ensemble Monte Carlo (on r2SCAN's valleys corrected by HSE06) predicts that scheelite SrWO4 has a v_drift (electrons, F = 300 kV/cm) of 0.09 10⁷ cm/s.

Monte Carlo on r2SCAN's valleys predicts that orthorhombic ZnPt3O6 in Cmmm (bands: r2scan, direction: fastest, kelvin: 300, field: 300, length: 50) (remark: with couplings borrowed from higher states) has a v_drift (electrons, F = 300 kV/cm) of 0.33 10⁷ cm/s, an ensemble-averaged electron energy at a field strength of 300 kV/cm of 0.056 eV, an average electron transit velocity for the first 50 nm traveled in a 300 kV/cm field of 0.32 10⁷ cm/s and a Monte Carlo electron mobility along the field of 16 cm²/(V s).

ensemble Monte Carlo (on r2SCAN's valleys corrected by HSE06, with an input set by hand) gives cubic SrGeO3 (bands: hse06, direction: fastest, kelvin: 300, field: 300, length: 50, alpha: 0.26) (remark: with an input chosen by hand, with imaginary phonons left out) a v_drift (electrons, F = 300 kV/cm) of 2.99 10⁷ cm/s, an ensemble-averaged electron energy at a field strength of 300 kV/cm of 0.603 eV, an average electron transit velocity for the first 50 nm traveled in a 300 kV/cm field of 2.74 10⁷ cm/s and a Monte Carlo electron mobility along the field of 450 cm²/(V s).

ensemble Monte Carlo (on r2SCAN's valleys corrected by HSE06, with an input set by hand) predicts that Ruddlesden-Popper Sr2TiO4 in I4/mmm (bands: hse06, direction: fastest, kelvin: 300, field: 300, length: 50, mass: 1.0) (remark: with an input chosen by hand) has a v_drift (electrons, F = 300 kV/cm) of 0.32 10⁷ cm/s, an ensemble-averaged electron energy at a field strength of 300 kV/cm of 0.044 eV, an average electron transit velocity for the first 50 nm traveled in a 300 kV/cm field of 0.321 10⁷ cm/s and a Monte Carlo electron mobility along the field of 14 cm²/(V s).